Computed values

According to r2SCAN meta-GGA, brannerite-type MgV2O6 (300 K) has a force from third-order IFCs as % of that from second-order IFCs at classical thermal displacements of 14, a percentage contribution of four-phonon processes to the scattering of heat-carrying phonons of 9 and a percentage of lattice thermal conductivity from wave-like tunnelling of 10.
At the r2SCAN meta-GGA level, CeHf7O16 in P1 (at 600 K) shows a force from third-order IFCs as % of that from second-order IFCs at classical thermal displacements of 17, a percentage contribution of four-phonon processes to the scattering of heat-carrying phonons of 7 and a percentage of lattice thermal conductivity from wave-like tunnelling of 29.
According to r2SCAN+rVV10, bismuth manganese selenide (Bi6MnSe10) in #166 (300 K) has a force from third-order IFCs as % of that from second-order IFCs at classical thermal displacements of 20, a percentage contribution of four-phonon processes to the scattering of heat-carrying phonons of 8 and a percentage of lattice thermal conductivity from wave-like tunnelling of 17.
According to r2SCAN meta-GGA, Cu2B2SeS3 in #5 (300 K) has a force from third-order IFCs as % of that from second-order IFCs at classical thermal displacements of 16, a percentage contribution of four-phonon processes to the scattering of heat-carrying phonons of 6 and a percentage of lattice thermal conductivity from wave-like tunnelling of 2.
According to r2SCAN+rVV10, γ-PdCl2 (300 K) has a force from third-order IFCs as % of that from second-order IFCs at classical thermal displacements of 18, a percentage contribution of four-phonon processes to the scattering of heat-carrying phonons of 18 and a percentage of lattice thermal conductivity from wave-like tunnelling of 1.
At the r2SCAN+U level, neodymium iron oxide (Nd3FeO6) in #36 (600 K) shows a force from third-order IFCs as % of that from second-order IFCs at classical thermal displacements of 24, a percentage contribution of four-phonon processes to the scattering of heat-carrying phonons of 10 and a percentage of lattice thermal conductivity from wave-like tunnelling of 22.
According to r2SCAN meta-GGA, MgCdS2 in P3m1 (at 300 K) has a force from third-order IFCs as % of that from second-order IFCs at classical thermal displacements of 23, a percentage contribution of four-phonon processes to the scattering of heat-carrying phonons of 17 and a percentage of lattice thermal conductivity from wave-like tunnelling of 0.00.
According to r2SCAN+rVV10, Tl2B2Se7 in C2/c (at 300 K) has a force from third-order IFCs as % of that from second-order IFCs at classical thermal displacements of 18, a percentage contribution of four-phonon processes to the scattering of heat-carrying phonons of 12 and a percentage of lattice thermal conductivity from wave-like tunnelling of 21.
At the r2SCAN meta-GGA level, Ag2PdCr2S6 in C2/m (at 300 K) shows a force from third-order IFCs as % of that from second-order IFCs at classical thermal displacements of 17, a percentage contribution of four-phonon processes to the scattering of heat-carrying phonons of 17 and a percentage of lattice thermal conductivity from wave-like tunnelling of 2.
At the r2SCAN meta-GGA level, barium praseodymium zinc sulfide (BaPr2ZnS5) in #140 (300 K) shows a force from third-order IFCs as % of that from second-order IFCs at classical thermal displacements of 18, a percentage contribution of four-phonon processes to the scattering of heat-carrying phonons of 10 and a percentage of lattice thermal conductivity from wave-like tunnelling of 19.
According to r2SCAN meta-GGA, Ge2O3F2 in #2 (300 K) has a force from third-order IFCs as % of that from second-order IFCs at classical thermal displacements of 12, a percentage contribution of four-phonon processes to the scattering of heat-carrying phonons of 7 and a percentage of lattice thermal conductivity from wave-like tunnelling of 5.
According to r2SCAN meta-GGA, LiGaSi in F-43m (at 600 K) has a force from third-order IFCs as % of that from second-order IFCs at classical thermal displacements of 25, a percentage contribution of four-phonon processes to the scattering of heat-carrying phonons of 25 and a percentage of lattice thermal conductivity from wave-like tunnelling of 4.